First-principles data

## PbMg4Te3Se2 (C2/m)
PBEsol results
atomic volume: 25.1 Å³/atom

## Sc2RuGa (P4/mmm), external pressure of 1.5 GPa
AM05 results
atomic volume: 16.9 Å³/atom

## LaAgSb2 (P4/nmm)
HSE06 results
atomic volume: 26.6 Å³/atom

## In2Al4P3As3 (P3m1)
N12 results
atomic volume: 22.7 Å³/atom

## In2S (R-3m)
SOGGA results
atomic volume: 23.6 Å³/atom

## Ta3Mo3Sb2 (R32)
HSE06 results
atomic volume: 17.1 Å³/atom

## In3Al3P2Sb4 (P3m1), external pressure of 6 GPa
HSE06 results
atomic volume: 26.5 Å³/atom

## CdHg2In3Sb3S3 (Cm)
PET-OMAD-S+D3(BJ) (machine-learned potential) results
atomic volume: 29.0 Å³/atom